First-principles data

DFT-r2SCAN run on low-density amorphous InGaZnO₄ (5.24 g/cm³), In atom (neighbours O at 2.00, 2.04, 2.13 and 2.15 Å; nearest metal Ga at 3.07 Å; 5.13 Å from the defect) at an O vacancy (charge +1; the missing O was bonded to 1 In and 2 Zn; nearest metals Zn at 2.1 Å, Zn at 2.2 Å, In at 2.2 Å, Zn at 3.5 Å and In at 5.0 Å) (remark: not checked against measurements; a learned potential made the glass; this method's Ga and In couplings were 30 to 70% too small in two measured radicals; the isotropic part lacks core polarization; this form is never the stable one in HSE06) finished: Fermi contact term for ¹¹⁵In = 131 MHz, principal value of A(¹¹⁵In) with the smallest magnitude = 130 MHz, ¹¹⁵In HFCC (intermediate-magnitude principal component) = 131 MHz, largest-magnitude eigenvalue of the In-115 hyperfine matrix = 132 MHz
LAK on r2SCAN geometries run on amorphous oxide with a metal composition of In:Ga:Zn = 3:1:2, In atom (neighbours O at 2.16, 2.18, 2.20, 2.20, 2.22 and 2.30 Å; nearest metal In at 3.18 Å; 5.02 Å from the defect) at an O vacancy holding one H (charge 0; as H on metal; the missing O was bonded to 3 In and 1 Ga; nearest metals Zn at 1.7 Å, Ga at 1.8 Å, In at 2.5 Å, Zn at 2.9 Å and Zn at 3.5 Å) (remark: not checked against measurements; a learned potential made the glass; the isotropic part lacks core polarization; this form is never the stable one in HSE06) finished: Fermi contact term for ¹¹⁵In = 150 MHz, principal value of A(¹¹⁵In) with the smallest magnitude = 145 MHz, ¹¹⁵In HFCC (intermediate-magnitude principal component) = 145 MHz, largest-magnitude eigenvalue of the In-115 hyperfine matrix = 159 MHz
HSE06 on r2SCAN geometries run on a-InZnO (In:Zn = 1:3), In atom (neighbours O at 2.12, 2.13, 2.21, 2.24 and 2.25 Å; nearest metal Zn at 2.90 Å; 4.15 Å from the defect) at an O vacancy (charge +1; the missing O was bonded to 1 In and 3 Zn; nearest metals Zn at 1.8 Å, Zn at 2.0 Å, Zn at 2.4 Å, In at 2.6 Å and Zn at 3.1 Å) (remark: not checked against measurements; a learned potential made the glass; it may ionize in a larger cell; this method's Ga and In couplings were 30 to 70% too small in two measured radicals; the isotropic part lacks core polarization; this form is never the stable one in HSE06) finished: Fermi contact term for ¹¹⁵In = 80.8 MHz, principal value of A(¹¹⁵In) with the smallest magnitude = 79.6 MHz, ¹¹⁵In HFCC (intermediate-magnitude principal component) = 79.7 MHz, largest-magnitude eigenvalue of the In-115 hyperfine matrix = 83.2 MHz